r²SCAN gives PbZr2O6 [P-31m] an enthalpy of formation of -2.67 eV atom⁻¹.